Simulation summary

| Compound | System | Functional | Remark | Kinetic energy of the projectile at t = 118.5 fs [eV] | Kinetic energy of the projectile at t = 142 fs [eV] | Kinetic energy of the projectile at t = 200 fs [eV] | Kinetic energy of the projectile at t = 227.9 fs [eV] | Kinetic energy of the projectile at t = 255.7 fs [eV] | Kinetic energy of the projectile at t = 311.6 fs [eV] |
|---|---|---|---|---|---|---|---|---|---|
| clean Pt(111) | one impact of a neutral 6.8 eV Xe atom, incidence angle 45° from the surface normal, impact parameters 1.09 and 1.00 Å to two top-layer Pt atoms, slab at 0 K, depth measured from the topmost host atom, positive inward | r2SCAN molecular dynamics | one trajectory, not a mean | 2.99 | 3.03 | 3.67 | 3.72 | 3.71 | 3.64 |